Simulation summary

Na$_2$PoI$_6$ (space group P$\bar{3}$1m, trigonal)
functional: r2SCAN+rVV10
E$_f$: -0.7 eV/atom

KYTi2O6 (space group Pmc21)
functional: r2SCAN+U
E$_f$: -3.3 eV/atom

KLiTiF$_6$ (space group P4/nmm, tetragonal), no spin
functional: r2SCAN+U
E$_f$: -3.5 eV/atom

CoMn2TaO6 (space group P1)
functional: DFT-r2SCAN
E$_f$: -2.2 eV/atom

HfTiTa$_2$O$_6$ (space group P$\bar{1}$, triclinic)
functional: DFT-PBE
E$_f$: -2.7 eV/atom

full-Heusler MnFe$_2$P
functional: DFT-PBE
E$_f$: -0.2 eV/atom

Sr$_2$BiRhO$_6$ (space group P2$_1$/c, monoclinic)
functional: DFT-r2SCAN
E$_f$: -1.9 eV/atom

Mg$_2$ZnP$_2$ (space group P3m1, trigonal)
functional: HSEsol
E$_f$: -0.6 eV/atom

Rb$_2$AgTaS$_4$ (space group I$\bar{4}$, tetragonal)
functional: HSEsol
E$_f$: -1.1 eV/atom

Fe$_3$Al$_2$Si$_3$ (space group P$\bar{1}$, triclinic)
functional: r2SCAN+rVV10
E$_f$: -0.3 eV/atom

FeOBr (space group P21/c)
functional: r2SCAN+U+rVV10
E$_f$: -1.1 eV/atom

KMgSb (space group P4/nmm)
functional: HSEsol
E$_f$: -0.7 eV/atom